First-principles data

alpha-cristobalite SiO2 (101) surface, single silanol coverage 4.9 /nm², reaction O-AlMe2* + O → O-AlMe(CH2)* + OH (hydrogen abstraction by a radical; following O-H* + AlMe3 → O-AlMe2* + CH4; the grafted Al is bonded to one O and one OH of the surface), in-plane supercell area 1.63 nm² / r²SCAN+rVV10 (remark: not checked against measurements) / adsorption energy before reaction (negative if bound): -0.53 eV / reaction energy (from the separated reactants to the separated products): -0.31 eV / reaction energy (from the separated reactants to the adsorbed products, before desorption): -0.74 eV / desorption energy of the gaseous product: 0.42 eV
one Br atom on free-standing pristine monolayer h-BN, at the transition state for passing through / HSE06-D3(BJ) on r²SCAN+rVV10 geometries (remark: bonds of the sheet break open) / net spin moment: 1 μB / theoretical gap between the filled and empty levels at Γ (in a periodic sheet of 72 atoms): 2.43 eV
gas-phase reaction Rh(MeCp)(chd) → Rh(chd) + MeCp, chd: 1,3-cyclohexadiene / PBE0-D3(BJ) (remark: not checked against measurements; a structure keeps a stray imaginary mode) / bond dissociation enthalpy at 298 K: 432.2 kJ/mol / reaction entropy at 298 K and 1 bar: 222 J/(mol K)
a-InGaZnO (In:Ga:Zn = 4:1:1), Zn atom (bonded to 4 O and 1 H; to 5 O without the defect; 2.19 Å from the defect) at an O vacancy holding one H (charge +1; as H on metal; the missing O was bonded to 2 In, 1 Ga and 1 Zn; nearest metals Ga at 2.0 Å, Zn at 2.2 Å, In at 2.4 Å, In at 2.6 Å and In at 2.8 Å) / r2SCAN meta-GGA (remark: such values missed their lab check; a learned potential made the glass; the sign means little, as η is near 1) / quadrupole coupling C_Q of ⁶⁷Zn: 20.6 MHz / field-gradient asymmetry η: 0.99
the gas-phase dissociation NiCl2(C2H4) → NiCl2 + C2H4 / B2GP-PLYP-D3(BJ)//ωB97X-D3(BJ) (remark: not checked against measurements) / bond dissociation energy at 0 K: 0.62 eV
4H-SiC (space group P63mc), O on C's site next to a vacancy of C, 4H polytype, charge +1, spin 1/2, on the hexagonal site of C and the quasi-cubic site of C, about Cs symmetry, nucleus: Si with 2 C at 2.02 to 2.03 Å and 3 Si at 2.35 to 2.63 Å, 2.62 Å from the atom with the most spin / r²SCAN on HSE06 geometries / net spin on the atom (in its Voronoi cell): 0.099 electrons
O_i in a-In-Zn-O (In:Zn = 1:3), at a site where it rests at charge 0 as a peroxide ion, with O bonded to Zn at 2.00 Å, Zn at 2.08 Å, Zn at 2.22 Å, and O bonded to Zn at 2.04 Å, In at 2.13 Å, Zn at 2.13 Å / DD-PBE0 (remark: a learned potential made the glass; not checked against measurements, and a related check on crystals missed; one site in one model) / transition level below conduction band (0/-2): 0.88 eV / transition level above valence band (0/-2): 1.76 eV
w-aluminium nitride, As_{N} / r²SCAN with HSE06 band edges / zero phonon line (electron capture at charge +1): 4.17 eV / relaxation energy (electron capture at charge +1): 0.63 eV / mean phonon energy (electron capture at charge +1): 75 meV / lower bound on the Huang Rhys factor (electron capture at charge +1): 8.4 / classical barrier to nonradiative capture (electron capture at charge +1): 4.97 eV / emission width at 300 K (electron capture at charge +1): 0.54 eV
hydrogenated amorphous silicon carbon nitride (SiCN:H) with 39 at.% H (model composition Si36N22C28H54), reaction Si-N + CH3OH → Si-OCH3 + H-N of one molecule with one Si-N bond, single representative site, r(Si–N) = 1.76 Å, 4 N on the attacked Si, 1 H + 2 Si on the leaving N, angles to the bond 112°/113° / r²SCAN+rVV10 (remark: not checked against measurements; the glass is a bond-switching model) / energy of the molecule beside the bond before it reacts (relative to the free gas and the empty glass): -0.67 eV
Si-O bond cleavage in SiH3-OH by H3PO4 in aqueous solution, 3 extra explicit H2O, [etchant] = 1 M, associative pathway / r²SCAN-D4/SMD//B3LYP-D4 (remark: this method missed its lab check) / Gibbs energy of the reactant complex relative to the separated reactants (25 °C): 6.9 kJ/mol / Gibbs energy of the first transition state relative to the separated reactants (Si-O forms and 2 H transfers, 25 °C): 51.6 kJ/mol / Gibbs energy of the intermediate relative to the separated reactants (adduct, 25 °C): 27.7 kJ/mol / Gibbs energy of the product complex relative to the separated reactants (25 °C): 2.0 kJ/mol
RbCu4Se3 (space group P4/mmm), structure optimized with r2SCAN / LAK + Boltzmann transport with a constant mean free path (remark: the same calculation in r2SCAN missed its lab check; so anisotropic that a polycrystal's value can lie far from the mean) / ordinary weak-field Hall coefficient at 295 K (negative if electron-like) (field along a): 13.4 ×10⁻¹⁰ m³/C / ordinary weak-field Hall coefficient at 295 K (negative if electron-like) (field along c): 7.53 ×10⁻¹⁰ m³/C / ordinary weak-field Hall coefficient at 295 K (negative if electron-like) (averaged over directions): 11.5 ×10⁻¹⁰ m³/C
low-density amorphous InGaZnO4 (5.24 g/cm³), O atom (neighbours Ga at 1.88 Å (which has 4 O), Ga at 1.92 Å (5 O), In at 2.11 Å (4 O); 3.41 Å from the defect) at an O vacancy (charge 0; the missing O was bonded to 2 In and 2 Zn; nearest metals In at 1.8 Å, In at 2.2 Å, Zn at 2.5 Å and Zn at 2.6 Å) / r²SCAN with a full core hole (remark: such values missed their lab check; a learned potential made the glass) / shift of the onset of the O K-edge absorption (relative to the same atom without the defect): 0.27 eV / shift of the centroid of the O K-edge absorption (relative to the same atom without the defect): 0.50 eV
solid Hf(C7H7)(C5H5) (C7H7 has SMILES C1=CC=C[CH-]C=C1), molecular crystal, space group Pnma, 4 formula units per primitive cell, hypothetical packing copied from the Zr analogue / PBE0-D4//rev-vdW-DF2 (remark: the same calculation in rev-vdW-DF2 missed its lab check on differences between like compounds; melting and decomposition are ignored; this method overstates metal-organics' vapor pressures, on average over tenfold; a very soft mode may overstate the entropy and pressure) / log10 of the vapor pressure in Pa (25 °C): -0.2 / log10 of the vapor pressure in Pa (100 °C): 2.8 / log10 of the vapor pressure in Pa (150 °C): 4.2 / log10 of the vapor pressure in Pa (200 °C): 5.3 / sublimation temperature at a vapor pressure of 1 Torr: 352 K
V_N near the interface of SiO2 and Si3N4, with SiO2 on top, at a depth of 3.1 Å in amorphous Si3N4 from interface 1, 3-fold coordinated by Si / r2SCAN meta-GGA (remark: one site in one model; a metastable level in HSE06; the glass itself may hold the carrier; a nearby site is lower; a lower state of another sort isn't counted; the same calculation in HSE06 missed its lab check) / transition level above valence band of amorphous Si3N4 (-1/-2): 3.34 eV
CH3C(O)CHCCH2 adsorbed on Al3Sc(111) exposing both Al and Sc atoms / RPBE//rev-vdW-DF2 (remark: the same calculation in rev-vdW-DF2 missed its lab check) / adsorption energy (negative if bound): -1.77 eV / formation energy (against CH4(g), H2O(g) and H2(g)): 5.99 eV
monoclinic HfO2 (space group P21/c), B on Hf's site, charge +1, spin 1, about C1 symmetry, nucleus: O with 3 Hf at 2.07 to 2.12 Å, 2.85 Å from the atom with the most spin / HSE06 hybrid DFT (remark: a lower, rearranged state exists) / principal ¹⁷O hyperfine value (smallest in size): -1.29 MHz / principal ¹⁷O hyperfine value (middle in size): -2.78 MHz / principal ¹⁷O hyperfine value (largest in size): -11.4 MHz / core-polarization part of the isotropic ¹⁷O hyperfine coupling: 3.10 MHz
the aqueous oxidation of the Si-Ge bond of Si(GeH3)(OH)2-GeH3 (a cluster model of SiGe) by H2O2 with HCl, 3 further explicit waters, etchant at 1 mol/L, its parts already together, multistep oxidation / LC-ωPBE-D3(BJ)/SMD//B3LYP-D4 (remark: this method missed its lab check; the change with temperature is unreliable; ωB97M-V's barriers for Ge and SiGe are far above those from measured etch rates) / log10 of the Eyring rate per bond in s⁻¹ (80 °C, 1 mol/L of preassociated etchant): -5.0
MgAl2O4 spinel (space group Fd-3m), Ba on Mg's site / HSE06 hybrid DFT (remark: a charge may not be stable; the host's gap may be too narrow) / transition level above valence band (+1/0): 0.78 eV / transition level below conduction band (+1/0): 6.40 eV
the gas-phase reaction Fe(chd)(CO)3 → Fe(CO)3 + chd, chd: 1,3-cyclohexadiene / a collision-limit estimate on r²SCAN-D4//PBE0-D3(BJ) (remark: not checked against measurements) / log10 of an upper bound on the high-pressure rate constant in s⁻¹ (200 °C): -7.7 / log10 of an upper bound on the high-pressure rate constant in s⁻¹ (300 °C): -2.6 / log10 of an upper bound on the high-pressure rate constant in s⁻¹ (400 °C): 1.0
wurtzite-type ZnO with lithium substituted on 4.17% and scandium on 4.17% of the cation sites, stress-free, Zn44Li2Sc2O48 SQS supercell, one configuration / r²SCAN+rVV10 (remark: this method missed its lab check) / optical permittivity perpendicular to c: 4.20 / optical permittivity along c: 4.27
bare Mo(110) as against amorphous SiO2 with 4.1 × 10¹⁴ OH/cm², initial uptake of MoOCl4 after the inhibitor aniline (100 Pa; a layer with a one-molecule gap in each cell wherever it stays), 10 Pa precursor partial pressure / transition-state theory on r²SCAN+rVV10 (no better than guessing on published processes) (remark: this method missed its lab check on sticking probabilities; first steps on ideal surfaces, not a film's selectivity; one patch of a glass that a learned potential made; the slab has a lower form; this approach missed its lab check on selectivity; uptake on Mo(110) may be too high) / log10 of the uptake rate on Mo(110) over that on SiO2 (250 °C): 1.2 / log10 of the uptake rate on Mo(110) over that on SiO2 (400 °C): 1.8 / log10 of the uptake rate on Mo(110) over that on SiO2 (550 °C): 2.3
the gas-phase dissociative electron attachment e⁻ + GeHMeCl2 → GeMeCl2⁻ + H / B2GP-PLYP-D3(BJ)//ωB97X-D3(BJ) (remark: not checked against measurements) / thermochemical threshold energy at 0 K: 0.51 eV
gas-phase DEA reaction SnHCl3 + e⁻ → SnCl3 + H⁻ / CCSD(T)//ωB97X-D3(BJ) (remark: not checked against measurements) / thermochemical threshold energy at 0 K: 2.27 eV
cubic boron monoarsenide (space group F-43m), Ru_{i} / HSE06 hybrid DFT (remark: a lower state may be missing; this method missed its lab check on levels) / emission width at 300 K (electron capture at charge +1): 0.30 eV